Within binary-encounter-Bethe (BEB) theory on G0W0 levels//ωB97X-D3(BJ), gaseous SbH2Et (name: ethyldihydridoantimony) (remark: not checked against measurements) is found to have a total electron ionization cross section at 70 eV of 11.9 Å², a total electron ionization cross section at 100 eV of 11.1 Å², a total electron ionization cross section at 200 eV of 8.34 Å², a total electron ionization cross section at 500 eV of 4.68 Å² and a total electron ionization cross section at 1000 eV of 2.78 Å².
Within GGA-PBEsol, the band of the antisymmetric N-C stretch of CH3 bonded to N (mixed with the rock of CH3 bonded to N; one mode per cell) at the reacting site after the step SiMe3(NMe2) → SiMe3* + NMe2* on bare hexagonal La2O3(0001) (1.2 nm² cell) (remark: not checked against measurements; the product may have lower forms; rough, from few k-points) is found to have an in-plane IR intensity per cell (x + y) of 120 km/mol.
Within HSE, a vacant O site near the interface of orthorhombic-phase HfO2(100) on amorphous SiO2 (a-SiO2 side, 5.7 Å from interface 1, site with 2 Si nearest neighbors) (remark: one site in one model; a metastable level; includes a wider rearrangement of the stack; not converged with the cell's size; this method missed its lab check) is found to have an optical (-2 → -1) transition level above the o-HfO2 VBM of 3.44 eV, a lattice relaxation energy following the vertical -2 → -1 transition of 1.50 eV and a ΔQ (-1/-2) of 2.6 amu^½ Å.
The removal of one surface atom as GeI2(g) on initially bare Ge(100), with buckled dimers (p(2×2)), after adsorbing 6.3 I per nm² (1.28 nm² cell) was studied in rev-vdW-DF2//r2SCAN+rVV10 (remark: not checked against measurements; an upper bound), where its E_removal (easiest site found, any ligands from the surface) equals 2.46 eV.
Within harmonic transition-state theory on rev-vdW-DF2, the reaction SiH3N(CH3)2* → N(CH3)2* + SiH3* on Co/Si-terminated CoSi(100) precovered with 3.2 Me-amd per nm² (1.56 nm² cell, Me-amd: N,N'-dimethylacetamidinate) (remark: this method missed its lab check on clean surfaces' barriers; it may split as it lands; the layer has a lower arrangement that the search missed; only an estimate, as no saddle converged; may be too fast, as any rise to the separated fragments isn't counted) is found to have a log10 of the forward rate constant in s⁻¹ at 200 °C of -5.2, a log10 of the forward rate constant in s⁻¹ at 300 °C of -1.9 and a log10 of the forward rate constant in s⁻¹ at 400 °C of 0.4.
Within r2SCAN ΔSCF on r2SCAN+rVV10 geometries, an N atom (bonded to 2 C and Al) of intact adsorbed Al(NMe2)3 on bare Ir(111) (coverage 0.98 per nm²) (remark: not checked against measurements) is found to have a core-level N 1s binding-energy shift (relative to N bonded to 2 C and Al in gaseous Al(NMe2)3, after adding the adsorbate-free surface's work function) of -0.84 eV, an initial-state part of the N 1s shift (relative to N bonded to 2 C and Al in gaseous Al(NMe2)3, after adding the adsorbate-free surface's work function) of 0.93 eV and a final-state (screening) part of the N 1s shift (relative to N bonded to 2 C and Al in gaseous Al(NMe2)3, after adding the adsorbate-free surface's work function) of -1.77 eV.
a single W adatom on the Ru_0.75Ag_0.25 top layer of Ru(0001) was studied in transition-state theory on RPBE with PBEsol's prefactor (remark: not checked against measurements; the added element's arrangement is assumed; the prefactor is assumed, and may be tenfold off), where its exchange rate per path with a surface atom at 25 °C equals 3.9e-21 s⁻¹, its exchange rate per path with a surface atom at 100 °C equals 1.5e-14 s⁻¹, its exchange rate per path with a surface atom at 250 °C equals 5.2e-07 s⁻¹ and its exchange rate per path with a surface atom at 400 °C equals 0.0077 s⁻¹.
the aqueous oxidation of the Si-H bond of Si-H at a corner of a ten-atom cage cut from silicon and capped with H, as on a (111) face (a cluster model of silicon) by H2O2 with NH3 (+3 explicit H2O, [preassociated etchant] = 1 M, stepwise oxidation) was studied in LC-ωPBE-D3(BJ)/SMD//B3LYP-D4 (remark: this method missed its lab check), where its complexation free energy at 25 °C (reactant complex minus separated reactants) equals 22.7 kJ/mol, its ΔG‡(TS1) vs. separated reactants (Si–O formation, 25 °C) equals 67.2 kJ/mol, its ΔG(separated reactants → intermediate adduct) at 25 °C equals 65.2 kJ/mol, its TS2 free energy relative to the sum of the isolated reactants (H-O forms as Si-H and O-O break with H transfer, T = 25 °C) equals 142.9 kJ/mol and its G(product complex) − G(separated reactants) at 25 °C equals -378.5 kJ/mol.
A Ga atom (bonded to 5 O; 3.23 Å from the defect) at an O vacancy with one H 4.0 Å away (charge -1; as H on metal; the missing O was bonded to 2 In and 2 Zn; the metals nearest to the vacant site are Ga at 1.6 Å, In at 1.6 Å, Zn at 2.1 Å, Ga at 3.2 Å and Zn at 3.4 Å) in amorphous In-Ga-Zn-O (In:Ga:Zn = 3:1:1) was studied in LAK on r2SCAN geometries (remark: such values missed their lab check; a learned potential made the glass; it may ionize in a larger cell; metals trap two of the electrons, and in HSE06 such forms are almost never as stable as charge +1), where its gallium-71 quadrupolar coupling C_Q equals -15.8 MHz.
Interstitial Mo in ferroelectric LiNbO3 (space group R3c) (in the growth that favours it most, with chemical potentials relative to the elements of 0 eV for Mo) was studied in r2SCAN with HSE06 band edges (remark: a lower state may be missing; the guest may have taken a host atom's site; not checked against measurements), where its energy of formation for net charge +2 with the electron chemical potential at the VBM equals -5.39 eV.
An H on metal at an O vacancy holding one H (charge +1) in amorphous In-Ga-Zn-O (In:Ga:Zn = 1:1:2) was studied in HSE06 on r2SCAN geometries (remark: such values missed their lab check, which had only other elements; a learned potential made the glass; some sites include a lasting rearrangement of the glass), where its site-averaged ²H quadrupolar coupling magnitude abs(C_Q) over 4 sites bonded to 2 Zn equals 0.051 MHz.
The reaction O-Co(C5H5)* + iPrOH → O-Co(OiPr)* + CpH (co-reactant's ligand exchange; following O-H* + CoCp2 → O-Co(C5H5)* + CpH; the grafted Co is bonded to one O and one OH of the surface) on α-cristobalite SiO2(101) with 4.9 single Si-OH groups per nm² (A = 1.63 nm² per surface cell) was studied in r2SCAN+rVV10 (remark: not checked against measurements; the reference surface isn't in its lowest form; the reference surface relaxed to a lower form), where its adsorption energy before reaction, E(adsorbed) − E(separated) equals -1.02 eV.
Within r²SCAN, an O vacancy near the interface of SiO2 on the polar faces of 4H-SiC (model 3) (0.8 Å into the amorphous SiO2 from interface 1, the Si face, (0001), of 4H-SiC against SiO2, at a site bonded to 2 Si) (remark: one site in one model; one charge is only metastable; the carrier is trapped on other atoms nearby; the same calculation in HSE06 missed its lab check) is found to have a thermodynamic transition level ε(0/-1) relative to the 4H-SiC valence band maximum of 2.99 eV.
SiMe3(NMe2) adsorbed on hydroxylated α-Al2O3(0001), with 5.1 terminal OH and 5.1 bridging OH per nm² (molecularly adsorbed at 0.73 per nm²) was studied in rev-vdW-DF2//r2SCAN+rVV10 (remark: not checked against measurements; a bond of the surface opens), where its ΔE_ads (negative means binding) equals -0.62 eV.
a single Ge adatom on W(100) was studied in transition-state theory on PBEsol with r2SCAN+rVV10's prefactor (remark: the same calculation in r2SCAN+rVV10 missed its lab check on barriers), where its hopping rate per path in the easiest direction at 25 °C equals 9.5e-17 s⁻¹, its hopping rate per path in the easiest direction at 100 °C equals 5.8e-11 s⁻¹, its hopping rate per path in the easiest direction at 250 °C equals 0.00023 s⁻¹ and its hopping rate per path in the easiest direction at 400 °C equals 1.0 s⁻¹.
Within PBE0-D3(BJ)//ωB97X-D3(BJ), the reactant complex (RC) for the ligand-exchange reaction PtH(CH3)(CO)2 + AlH3 → PtH2(CO)2 + AlH2(CH3) in the gas phase (2S+1 = 1) (remark: not checked against measurements) is found to have a H_rel (298 K, separated reactants as zero) of -47.0 kJ/mol.
Within HSE, O at a regular As–As bond near the interface of Al2O3 on In0.5Ga0.5As(001) with an As-terminated surface (1.2 Å into the In0.5Ga0.5As from its upper (001) interface with Al2O3, arsenic-terminated (interface 1)) (remark: one site in one model; includes a wider rearrangement of the stack; not checked against measurements) is found to have a binding energy Eb referenced to an isolated O atom, positive for a bound state, with the defect charge unchanged at 0 of 4.95 eV.
One HCl molecule in a-TiSi2O6 (at one cell's bottleneck, in a ring of 2 Ti, 4 Si and 6 O atoms, centred 1.8 Å from the nearest atom of the undisturbed glass, closest contact H to O 2.14 Å) was studied in r2SCAN+rVV10 (remark: a learned potential made the glass; for the intact gas, which may also react with the glass), where its hop length d over the migration barrier equals 6.7 angstrom, its largest net host-atom displacement for the hop across the barrier equals 0.5 angstrom, its Em of that single hop from its higher-energy site (coarser settings) equals 0.79 eV and its Em of that single hop from its lower-energy site (coarser settings) equals 1.78 eV.
Within HISS, oxygen vacancy near the HfSiO4/Si(001) interface (0.8 Å deep in a-HfSiO4 from interface 1 with the top (001) surface of Si, 2-fold Si-coordinated site) (remark: one site in one model; one charge is only metastable; a nearby site is lower; a lower state of another sort isn't counted; a lower structure may be missing; the same calculation in HSE06 missed its lab check) is found to have a (+2/0) charge transition level above the Si VBM of -0.15 eV.
An N atom (bonded to 2 H and C, and to Co of the surface) of intact adsorbed BuNH2 on bare Co(0001) (coverage 1.19 per nm²) was studied in PBEsol ΔSCF on r2SCAN+rVV10 geometries (remark: not checked against measurements), where its core-level N 1s binding-energy shift (relative to N bonded to 2 H and C in gaseous BuNH2, after adding the adsorbate-free surface's work function) equals -0.02 eV.
the aqueous cleavage of the Ge-Si bond of GeH(SiH3)2-SiH3 (a cluster model of SiGe) by OH⁻ with N(CH3)4⁺ (3 further explicit waters, etchant at 1 mol/L, its parts already together, direct path with no adduct) was studied in r2SCAN-D4/SMD//B3LYP-D4 (remark: this method missed its lab check; the change with temperature is unreliable; ωB97M-V's barriers for Ge and SiGe are far above those from measured etch rates), where its log10(k_Eyring/s⁻¹) per bond at 80 °C with 1 mol/L pre-associated etchant equals -6.0.
Within rev-vdW-DF2, double-layer WSSe with AbA BcB stacking order and S-terminated outer surfaces (planes S, W, Se, Se, W, S) (under +2% biaxial strain, stacking listed bottom to top, anions in uppercase) (remark: not checked against measurements) is found to have a VB edge position relative to E_vac on the upper side of -5.772 eV and a conduction band minimum relative to the top vacuum level of -4.613 eV.
Within PBE0-D3(BJ)/SMD//B3LYP-D4, the aqueous cleavage of the Si-C bond of Si(CH3)(OH)2-CH3 (a cluster model of a low-k organosilicate) by HF (3 further explicit waters, etchant at 1 mol/L, dissociative path) (remark: this method missed its lab check; the change with temperature is unreliable) is found to have a base-10 logarithm of the per-bond Eyring rate in s⁻¹ at 80 °C and an etchant concentration of 1 mol L⁻¹ of -12.1.
Within r2SCAN+rVV10, a free-standing (001) film of 8 cation layers cut from tetragonal (P42/nmc) Hf0.5Zr0.5O2 (indexed on a 3.6 × 3.6 × 5.2 Å cell, Hf and Zr in alternate planes, with 2 H2O taken up on each face per 26 Å² cell) (remark: not checked against measurements; it may have no barrier to the lower form; sensitive to the arrangement of H; only metastable) is found to have a cation Bader charge averaged over cation layer 1 (layer 1 at the face with the higher vacuum level) of 2.70 e, a cation Bader charge averaged over cation layer 2 (layer 1 at the face with the higher vacuum level) of 2.67 e, a cation Bader charge averaged over cation layer 3 (layer 1 at the face with the higher vacuum level) of 2.69 e, a cation Bader charge averaged over cation layer 4 (layer 1 at the face with the higher vacuum level) of 2.68 e, a cation Bader charge averaged over cation layer 5 (layer 1 at the face with the higher vacuum level) of 2.68 e and a cation Bader charge averaged over cation layer 6 (layer 1 at the face with the higher vacuum level) of 2.68 e.
Within r2SCAN-D4//ωB97X-D3(BJ), the product complex of the gas-phase protolysis AlCl3 + HBr → AlBrCl2 + HCl (singlet) (remark: not checked against measurements) is found to have a H_rel (298 K, separated reactants as zero) of -32.9 kJ/mol.
Within GGA-PBEsol, the band of the antisymmetric N-H stretch of weakly hydrogen-bonded NH2 bonded to Si (one mode per cell) at the reacting site before the step N-H* + SiHCl3 → N-SiHCl2* + HCl on β-Si3N4(0001) with NH2 and NH coverages of 6.0 and 6.0 nm⁻² (in-plane cell area of 1.5 nm²) (remark: not checked against measurements) is found to have an out-of-plane IR intensity per cell of 7.7 km/mol.
Within LDA on r2SCAN+rVV10 geometries, a shorted capacitor of polar (Pca21) Hf0.5Zr0.5O2 (001) between W(110) electrodes (8 cation planes thick, ordered alloy, bcc W strained to fit the film, abrupt single-domain model, polarization counted from cubic fluorite, with Ti in place of the metal of the electrode's first plane at its top interface, polarized toward the top interface) (remark: the same calculation in HSE06 missed its lab check; a band edge is near the Fermi level in r2SCAN+rVV10, so carriers may spill into the film; electrons in the film probably pin an interface's barrier) is found to have an electron injection barrier at the electrode from which the polarization points away of 1.09 eV, a Φn (P pointing toward the interface) of 0.23 eV, a hole barrier height for polarization directed away from the interface of 2.88 eV and a hole barrier height for polarization directed toward the interface of 3.73 eV.
The band of the Ga-N stretch of N bonded to three Ga and Hf (one mode per cell) at the reacting site after the step Hf(NMe2)4 → Hf(NMe2)3* + NMe2* on bare GaN(10-10) surface (in-plane cell area of 1.0 nm²) was studied in r2SCAN+rVV10 (remark: not checked against measurements; the product may have lower forms), where its out-of-plane IR intensity per cell equals 51 km/mol.
thermal ALD of Mo5Si3 on Si-terminated Mo5Si3(110) using Mo(C6H6)2 and then SiH3N(CH3)2 (doses: 10 Pa for 2 s then 100 Pa for 10 s, with 5 s purges) was studied in a mean-field microkinetic model on optB88-vdW//rev-vdW-DF2 (worse than guessing on published processes) (remark: this model missed its lab check; the model has no sink for the precursor's carbon, so any that stays limits growth; no growth of Mo5Si3, with solid SiC favoured; that may be false, as this functional puts deposition too far uphill), where its net number of Mo atoms deposited per unit area per cycle at 400 °C equals 0.00 atoms/nm² and its net number of Si atoms deposited per unit area per cycle at 400 °C equals 0.00 atoms/nm².
Within r²SCAN, a freestanding [10-10]-oriented nanowire, 0.78 nm in diameter, of Ti (space group P63/mmc, no. 194) (14-atom repeat unit) (remark: this method missed its lab check on elements' work functions; partly reconstructed from the ideal cut; magnetic here, unlike the bulk, perhaps spuriously) is found to have an electron work function of 3.75 eV.
the elementary step *TiBr4 → *TiBr3 + *Br on Si-terminated C54-TiSi2(111) in the presence of 3.7 preadsorbed N(CH3)2 per nm² (in-plane cell area 1.36 nm²) was studied in harmonic transition-state theory on rev-vdW-DF2 (remark: this method missed its lab check on clean surfaces' barriers; the surface itself rearranges; the layer rearranges into a higher form than its reference, and a lower one may exist; the barrier may be far too high, as the top wasn't joined to the reactant; no saddle, as the path falls straight to the products; may be too fast, as any rise to the separated fragments isn't counted), where its decadic logarithm of the reactive sticking coefficient at 300 °C in the absence of blocking by the layer equals -9.9.
Within r²SCAN, Te-doped InGaZnO4 (R3m, 11.1% of In sites substituted, 1.4×10²¹ cm⁻³) (Ga and Zn on separate crystal planes, periodically arranged neutral dopants, cell fixed to the undoped r2SCAN one, site point group m, spin-orbit interaction omitted) (remark: not checked against measurements; another form is close in energy, and other methods may prefer it) is found to have a ΔE of the lowest split CBM level (doped minus undoped) of -1.342 eV, a CB-edge spectral weight in the lowest split level of 28 %, an E(2nd-lowest split CBM level, doped) − E_CBM(undoped) of 0.349 eV and a spectral weight carried by the second-lowest level arising from the conduction-band-edge splitting of 68 %.